Simulation summary

At the rev-vdW-DF2//r2SCAN+rVV10 level, the etch step (*N)2(*NH)Si(NH2) + HI(g) → (*N)2(*NH)SiI + NH3(g) (HI replacing NH2) on beta-Si3N4 (0001) surface bearing 6.0 NH2 and 6.0 NH per nm² (1.50 nm² supercell) (remark: r2SCAN+rVV10 missed its lab check on barriers; a higher saddle may lie on the way; the saddle covers only a later part of the step; the saddle may be that of another motion) shows an activation energy from the adsorbed state of 1.79 eV. At the r2SCAN+rVV10 level, the etch step (*O)2SiF2 + HF(g) → (*O)SiF3 + *OH (HF breaking the Si-O back bond; once the site has reacted with 1 HF) on α-cristobalite SiO2(101) with 4.9 NH2 per nm² (cell area 1.63 nm²) (remark: this method missed its lab check on barriers; the surface is metastable, as it has a lower form) shows an activation energy from the adsorbed state of 1.35 eV, a barrier height relative to the separated reactants of 0.69 eV and a reverse activation energy of 0.91 eV. According to HSE06-D3(BJ)//r2SCAN+rVV10 with a ωB97M-V cluster correction, the reaction SiH2Cl* + H* → SiH2* + HCl(g) (elimination from an adsorbed fragment; the group's Cl leaves with the other site's H) at two bonded surface atoms (Si-SiH2Cl and C-H) on otherwise H-passivated 4H-SiC (11-20) surface (cell area 1.07 nm²) (remark: not checked against measurements; the reference surface relaxed to a lower form) has an energy barrier of 3.83 eV and a back-reaction barrier from the surface-bound products of 0.94 eV. At the RPBE//r2SCAN+rVV10 level, the etch step (*Ge)(*Si)Ge(OH)2 + H2O(g) + H2O(g) → (*Si)Ge(OH)3 + *GeH + H2O(g) (H2O breaking the Ge-Ge back bond, with a second H2O as the proton's relay; once the site has reacted with 1 H2O) on Si0.5Ge0.5(100)-(2×1), with one H on each dimer atom (at the Ge that starts bonded to O at 1.79, O at 1.80, Si at 2.40 and Ge at 2.44 Å, whose 2.44 Å bond breaks, 1.22 nm² cell) (remark: r2SCAN+rVV10 missed its lab check on barriers; one random arrangement of the alloy) shows an activation energy from the adsorbed state of 2.45 eV, a barrier height relative to the separated reactants of 2.04 eV and an energy barrier for the back reaction from the adsorbed product complex of 1.43 eV. According to RPBE//r2SCAN+rVV10, the ligand transfer F* + SiCl2(CH3)2 → Cl* + SiFCl(CH3)2, which hands Cl to a top Zr atom (originally bonded to 6 F) on (-111) crystal plane of beta-phase ZrF4, as a surface (1.80 nm² supercell) (remark: r2SCAN+rVV10 missed its lab check on barriers; the barrier may be largely the molecule's release from another site) has an activation energy from the adsorbed state of 0.71 eV, a TS energy relative to separated reactants of 1.20 eV, an energy barrier of the back reaction from the adsorbed products of 0.79 eV and an overall energy barrier, desorption included (largest energy rise from any state to any later state) of 1.20 eV. According to rev-vdW-DF2//r2SCAN+rVV10, the reaction SiH2Br2(g) → SiH2Br* + Br* (dissociative adsorption; SiH2Br goes to the Ge rest atom and Br to the Ge adatom) at an adatom and the nearest rest atom (bare Ge and bare Ge) on clean germanium (111) surface with a 2×2 array of adatoms (1.66 nm² supercell) (remark: r2SCAN+rVV10 missed its lab check on barriers) has an activation energy from the adsorbed state of 0.32 eV, a transition state energy with respect to the isolated reactants of -0.11 eV, a reverse activation energy of 0.95 eV and an overall activation energy, largest rise from any state to a later one of 0.32 eV. According to rev-vdW-DF2//r2SCAN+rVV10, the reaction C2H5* + H* → C2H6(g) (recombinative desorption) at an adatom and the nearest rest atom (N-C2H5 and Al-H) on otherwise H-covered AlN(0001)-(2×2) N-adatom surface (1.00 nm² supercell) (remark: r2SCAN+rVV10 missed its lab check on barriers; a lower path may exist) has an energy barrier of 3.75 eV and a reverse barrier height with respect to the products in their adsorbed state of 2.29 eV. According to RPBE//r2SCAN+rVV10, the reaction O-H* + TiCl4 → O-TiCl3* + HCl (first ligand exchange) on OH-terminated amorphous Al2O3 (7.2 OH/nm²) (1.11 nm² supercell) (remark: r2SCAN+rVV10 missed its lab check on barriers; a lower path may exist; one patch of a glass that a learned potential made; other bonds change too) has an activation energy from the adsorbed state of 0.01 eV, a transition state energy with respect to the isolated reactants of 0.40 eV, a reverse barrier height with respect to the products in their adsorbed state of 0.46 eV and an overall activation energy, largest rise from any state to a later one, with desorption included of 0.40 eV.